Th4Ge3 (space group No. 220); r2SCAN; energy of formation: -0.76 eV per atom